{"formula": "InSiTe3", "sg": "P-31m", "case": "interstitial F atom (F_i)", "xc": "the study of a defect in DD-RSH-CAM (with r2SCAN+rVV10's lattice and size correction)", "EC − ED (DD-RSH-CAM) [eV]": 0.56, "DD-RSH-CAM acceptor transition level of the defect relative to the valence band maximum [eV]": 0.51, "DD-RSH-CAM depth of the defect's deepest level from the nearer band edge [eV]": 0.51}
{"formula": "TaGe", "sg": "P213", "case": "(201) surface", "xc": "DFT-PBEsol", "work function φ [eV]": 4.4}
{"formula": "Sc4AsS2", "sg": "Pnma", "xc": "DFT (r2SCAN)", "cell volume per atom [A^3/atom]": 19}
{"formula": "CeGa2Ni", "sg": "Cmmm", "xc": "DFT (r2SCAN)", "formation energy from the elements [eV/atom]": -0.6}
{"formula": "CrB-type AlZr(130)", "sg": "Cmcm", "xc": "DFT (r2SCAN)", "γ_surf [J m-2]": 1.9}
{"formula": "Au3Sn", "sg": "I4/mmm", "xc": "DFT (r2SCAN)", "net spin moment [Bohr magnetons per atom]": 0.0}
{"formula": "GeKTe5Tl", "sg": "I4/mcm", "case": "neutral missing Te atom (v_Te), Te-rich regime", "xc": "DFT (r2SCAN)", "E_form [eV]": 0.6}
{"formula": "NiP4Tc3", "sg": "Pm", "xc": "DFT (r2SCAN)", "modulus of elasticity in shear [GPa]": 123, "tensile modulus [GPa]": 309}
{"formula": "Sr5P8", "sg": "C2/m", "xc": "DFT (r2SCAN)", "net spin moment [Bohr magnetons per atom]": 0.0}
{"formula": "MgCdTeS", "sg": "R3m", "xc": "the study of doping limits (r2SCAN+rVV10, against HSE06's band edges)", "n-type doping limit below the conduction band minimum [eV]": -0.086, "Fermi-level limit for hole doping, measured upward from the top of the valence band [eV]": -0.63}
{"formula": "La17YSc6O36", "sg": "P1", "xc": "hybrid DFT (HSE06)", "cell volume per atom [A^3/atom]": 16}
{"formula": "GeMn8", "sg": "Fmmm", "xc": "DFT (r2SCAN)", "density [g cm⁻³]": 6.36, "energy relative to competing phases [meV/atom]": 28, "cohesive energy Ec [eV/atom]": 3.35, "total density of states (TDOS) at EF [per eV per atom]": 0.57}